Computed values

clean TiN(100) surface, tetrakis(dimethylamido)hafnium adsorbed on a full inhibitor layer of 3-hexyne (bound by hexyne → C6H9* + ½ H2; 2.8 per nm²), less one molecule per cell,, 1.78 nm² supercell by rev-vdW-DF2//r2SCAN+rVV10 (remark: not checked against measurements; its electronic state is in doubt) => molecular adsorption energy (negative if bound) -0.87 eV
a-Si₃N₄ with 4.3 NH₂/nm² and 4.3 NH/nm², Mo(CO)6 adsorbed on a full inhibitor layer of 1,2,4-triazole (bound by triazole + NH2* → C2H2N3* + NH3; 3.4 per nm²), less one molecule per cell,, 1.16 nm² supercell by r2SCAN+rVV10 (remark: not checked against measurements; one patch of a glass that a learned potential made; the slab has a lower form) => molecular adsorption energy (negative if bound) -0.72 eV
hydroxylated m-ZrO₂(1̄11) with 4.5 bridging OH/nm², Hf(NO3)4 adsorbed, 1.33 nm² supercell by ωB97M-V//r2SCAN+rVV10 (remark: not checked against measurements; includes a rearrangement of the surface; the adsorbed molecule has a nearly broken bond) => molecular adsorption energy (negative if bound) -3.94 eV
bare Cu(111), (diisopropylamino)silane adsorbed on a full inhibitor layer of aniline (bound by aniline → C6H6N* + ½ H2; 5.4 per nm²), 1.48 nm² cell by r2SCAN+rVV10 (remark: not checked against measurements) => molecular adsorption energy (negative if bound) -0.42 eV